O40PbRb16Ti15 (Cm, no. 8) was studied in r2SCAN+U, where its first-step weight loss due to O2 release equals 0.5 %.
Within r2SCAN+U, Ba2NiO5Zn (P-62m, no. 189) is found to have a first-step weight loss due to O2 release of 3.3 %.
Fe2MgO14Sr6W (P4/n, no. 85) was studied in r2SCAN+U, where its first-step weight loss due to O2 release equals 1.5 %.
CuLaO6SrTi (P2/c, no. 13) was studied in DFT-r2SCAN, where its first-step weight loss due to O2 release equals 1.2 %.
Within DFT-r2SCAN, IrK4O5 (I4, no. 79) is found to have a first-step weight loss due to O2 release of 3.7 %.
O7Pb2Ru2 (Fd-3m, no. 227) was studied in DFT-r2SCAN, where its first-step weight loss due to O2 release equals 1.1 %.
Sr2ZnNiO5 (P-62m) was studied in r2SCAN+U, where its first-step weight loss due to O2 release equals 1.4 %.
Within r2SCAN+rVV10, MnO8Sn3 (P21/c, no. 14) is found to have a first-step weight loss due to O2 release of 1.8 %.
As2O7W (C2, no. 5) (species: O2, start: crystal) was studied in r2SCANh, where its first-step weight loss due to O2 release equals 3.6 %.
Within r2SCAN+U, Hg4O25Ta4Ti6 (P2/c, no. 13) is found to have a first-step weight loss due to O2 release of 2.2 %.
Ca3O6Pt (R-3, no. 148) was studied in DFT-r2SCAN, where its first-step weight loss due to O2 release equals 2.6 %.
K4O5Pt (C2, no. 5) was studied in DFT-r2SCAN, where its first-step weight loss due to O2 release equals 3.7 %.
Within r2SCAN+U, Ba2NbNiO6 (P63/mmc, no. 194) is found to have a first-step weight loss due to O2 release of 1.5 %.
Within DFT-r2SCAN, Ca6O8Ru (Fm-3m, no. 225) is found to have a first-step weight loss due to O2 release of 6.8 %.
Cs9Fe2K3O24W4 (P-3m1, no. 164) was studied in r2SCAN+U, where its first-step weight loss due to O2 release equals 0.5 %.
Within r2SCAN+U, Ba2SrLa2Cu2Ti3O15 (Pma2) is found to have a first-step weight loss due to O2 release of 1.4 %.
K2CdOsO6 (Fm-3m) was studied in DFT-r2SCAN, where its first-step weight loss due to O2 release equals 3.4 %.
Within DFT-r2SCAN, K2Os2O9 (C2/c) is found to have a first-step weight loss due to O2 release of 2.7 %.